Calculated properties

Q: What does LDA give for a neutral H interstitial in Rb2Pt3S4 (Fmmm) (36-atom cell) (remark: doubtful: the moment doesn't fit the electron count, so bands are partly filled on this k-mesh)?
A: The total spin moment per cell is 0.520 μB and the largest local magnetic moment (spin contribution) is 0.171 μB.

Q: What does r2SCAN+D3(BJ)-ATM give for Sr2Pt2In (100) (C2/c, no. 15) (d_slab = 5.0 Å) (remark: doubtful)?
A: The electronic density of states near the Fermi level (within about 0.2 eV) is 0.565 states/eV per atom.

Task: estimate the HSE06 result for Pb substituting for Mn in MnAl12 (Im-3) (1 in 4).
Answer: electronic density of states near the Fermi level (within about 0.4 eV) 0.305 states/eV per atom

Task: estimate the r2SCANh result for the Sc_{Pb} defect in pyrite-type PbO2 (1-in-8 replacement).
Answer: theoretical HOMO-LUMO energy gap ΔEHL 0.000 eV, total spin moment per cell 1 μB and largest local magnetic moment (spin contribution) 0.140 μB